r2SCAN+U run on spinel LiTi2O4 (space group Fd-3m) finished: maximum local magnetic moment = 0.55 μ_B, volume magnetization μ_0M = 0.00 T, modulus of the electron spin polarization P(E_F) = 0.0 %
r2SCAN run on half-Heusler GdNiBi finished: maximum local magnetic moment = 7.06 μ_B, volume magnetization μ_0M = 0.00 T, lowest energy among non-FM spin configurations, referenced to FM = -5 meV per magnetic atom
r2SCAN+U run on Cr₃F₇ (space group C2/m) finished: maximum local magnetic moment = 2.92 μ_B, volume magnetization μ_0M = 0.00 T, lowest energy among non-FM spin configurations, referenced to FM = -56.1 meV per magnetic atom
HSE06 run on Sr₃Fe₂TeO₉ (space group P3̄c1) finished: maximum local magnetic moment = 3.89 μ_B, volume magnetization μ_0M = 0.00 T, lowest energy among non-FM spin configurations, referenced to FM = -221 meV per magnetic atom
r2SCAN run on LiFeAs (space group P4/nmm) finished: maximum local magnetic moment = 2.82 μ_B, volume magnetization μ_0M = 0.00 T, lowest energy among non-FM spin configurations, referenced to FM = -121 meV per magnetic atom
r2SCAN+rVV10 run on Ba₃Ca₃InBi₂ (space group P6̄2m) finished: maximum local magnetic moment = 0.07 μ_B, volume magnetization μ_0M = 0.03 T, modulus of the electron spin polarization P(E_F) = 93 %, lowest energy among non-FM spin configurations, referenced to FM = 17 meV per magnetic atom
r2SCAN+U+rVV10 run on MnNbI₆ (space group P312) finished: maximum local magnetic moment = 4.60 μ_B, volume magnetization μ_0M = 0.24 T, modulus of the electron spin polarization P(E_F) = 100 %, lowest energy among non-FM spin configurations, referenced to FM = 10 meV per magnetic atom
r2SCAN run on RbMn₂CuP₂ (space group I4/mmm) finished: maximum local magnetic moment = 3.92 μ_B, volume magnetization μ_0M = 0.00 T, lowest energy among non-FM spin configurations, referenced to FM = -445.3 meV per magnetic atom